[DFT-LDA] ZnGaSnSb₃ (100) surface [Imm2], 8.8 Å thick: theoretical band-gap energy = 0.00 eV
[DFT (PBEsol)] Au₅Al [P6̄2m]: formation enthalpy = -0.17 eV/atom
[HSE06 hybrid DFT] ZrNb₂MoS₈ [P3m1]: density of states within about 0.4 eV of the Fermi energy = 0.196 states/eV per atom, spin polarisation near the Fermi level = -47.89 %, largest single-site spin moment (m_max) = 0.618 μB
[HSE03] MgNb₂Ir₃ (110) surface [P4/mmm], 6.2 Å thick: density of states within about 0.2 eV of the Fermi energy = 0.561 states/eV per atom
[HSE06 hybrid DFT] hexagonal GdInO₃, substitutional gallium on the indium site, substitution level 1/6: substitution energy = -0.73 eV
[HSE06 hybrid DFT] Au₃Ag₄ (100) surface [C2/m], 12.3 Å thick (remark: doubtful): density of states within about 0.2 eV of the Fermi energy = 0.237 states/eV per atom
[HSE06 hybrid DFT] Fe₂Pd₆Ag, (001) thin film, thickness ≈ 8 Å, indices referred to the ordered cell: theoretical band-gap energy = 0.00 eV
[DFT (PBEsol)] MnCoCuAl [F4̄3m]: density of states within about 0.4 eV of the Fermi energy = 0.738 states/eV per atom, spin polarisation near the Fermi level = -15.74 %, largest single-site spin moment (m_max) = 3.007 μB, enthalpy of mixing ΔH_mix from the Fm3̄m end members MnCo₂Al and MnCu₂Al = 57.79 meV per atom
[r2SCAN meta-GGA] NiNb₂S₄Se₂, atomically thin sheet: density of states within about 0.4 eV of the Fermi energy = 0.175 states/eV per atom
[AM05] BaPt₂In [R3̄m]: density of states within about 0.2 eV of the Fermi energy = 0.423 states/eV per atom, mean carrier speed at the Fermi energy = 5.546 10⁵ m/s
[SevenNet-0 (machine-learned potential)] Ti3GaAl2 [C2/m]: bulk modulus K = 116 GPa
[r2SCAN meta-GGA] MgV₄GaC₂ (112̄0) surface [P6̄m2], 5.8 Å thick: density of states within about 0.2 eV of the Fermi energy = 0.677 states/eV per atom
[DFT (PBEsol)] Ba₂CuO₃ [Immm], substitutional cobalt on the copper site, substitution level 1/5: density of states within about 0.4 eV of the Fermi energy = 0.226 states/eV per atom, spin polarisation near the Fermi level = -48.60 %, net spin magnetisation per cell = 2.673 μB, largest single-site spin moment (m_max) = 1.438 μB
[r2SCAN meta-GGA] Pt₄Pd₃ (010) surface [Immm], 7.8 Å thick: mean nearest-neighbour (NN) spacing = 2.719 Å, distance between the top and bottom atomic planes of the slab = 5.952 Å, shortest interatomic distance d_min = 2.679 Å
[HSE12] CsK₂Cl₃ (010) surface [Immm], 6.6 Å thick: IP = 7.14 eV
[WC] NiAg2Cu4 [R3m], (11-20) surface, 6.6 Å film: density of states within about 0.2 eV of the Fermi energy = 0.501 states/eV per atom, spin polarisation near the Fermi level = -28.28 %, largest single-site spin moment (m_max) = 0.505 μB